| crystal | space group | system | theory | remark | σ_true (tension, ε = 7.5%) [GPa] | σ_true (tension, ε = 10%) [GPa] | σ_true (tension, ε = 12.5%) [GPa] | σ_true (tension, ε = 15%) [GPa] | σ_true (tension, ε = 17.5%) [GPa] | σ_true (tension, ε = 20%) [GPa] |
|---|---|---|---|---|---|---|---|---|---|---|
| RuSi | Pm-3m | in tension along [211], other stresses relaxed | RPBE | past the first instability in r2SCAN | 13.4 | 16.1 | 17.8 | 18.8 | 19.5 | 19.6 |